{"formula": "Sn₂Zn₂TeSSe₂", "sg": "No. 156", "case": "(2,2) superlattice", "xc": "r2SCAN+rVV10", "heat of formation [eV per atom]": -0.4}
{"formula": "Rb₂ZrI₃Br₃", "sg": "No. 166", "case": "(2,2) superlattice", "xc": "LDA", "heat of formation [eV per atom]": -2.0}
{"formula": "Co₁₀CuPd", "sg": "No. 187", "case": "(1,1) superlattice", "xc": "PBEsol", "heat of formation [eV per atom]": 0.1}
{"formula": "CsRbBr2Cl4", "sg": "P-3m1", "case": "3 + 3 superlattice", "xc": "PBEsol", "heat of formation [eV per atom]": -1.2}